According to r2SCAN+rVV10, tetragonal CdCs2RuTe4 in I-42m has a volume of 37 Å^3/atom.

According to PBEsol+DMFT at 600 K with a fixed double counting, paramagnetic, hexagonal V3S4 (trivanadium tetrasulfide) in P63/m (double counting: fixed, kelvin: 600) has an energy gap from paramagnetic DMFT of 0.0 eV, a DMFT mass renormalization of 2.7, a linear specific-heat coefficient γ (DMFT, per f.u.) of 36.8 mJ/(mol K²), a DMFT long-time local moment along one axis in the paramagnetic state, maximum over sites of 1.2 μB and a maximum DMFT instantaneous local moment √⟨m_z²⟩ of 2.17 μB.

According to PBEsol+DMFT at 600 K with J = 0.5 eV, paramagnetic, trigonal BrFeLa in P-3m1 (j: 0.5, double counting: following, kelvin: 600) has an energy gap from paramagnetic DMFT of 0.0 eV, a DMFT mass renormalization of 1.6, a linear specific-heat coefficient γ (DMFT, per f.u.) of 12.4 mJ/(mol K²), a DMFT long-time local moment along one axis in the paramagnetic state, maximum over sites of 0.5 μB and a maximum DMFT instantaneous local moment √⟨m_z²⟩ of 1.75 μB.

According to DFT-r2SCAN, orthorhombic EuIrZn2 in Cmcm has a calculated energy gap of 0.0 eV.

At the r2SCAN+rVV10 level, RbP2ON3 in P21 shows a total magnetic moment per atom of 0.0 μB/atom.

At the DFT-r2SCAN level, orthorhombic LiO4PdV in Imma shows a crystallographic density Dx of 4.28 g/cm^3, an energy above the convex hull of competing phases of 88 meV/atom and an atomisation energy per atom of 4.99 eV per atom.

At the DFT-HSE06 level, orthorhombic LiPO2F2 (lithium difluorophosphate) in Cmcm shows a calculated energy gap of 7.8 eV.

According to DFT-PBE, tetragonal NbRh in P4/mmm has a total magnetic moment per atom of 0.0 μB/atom.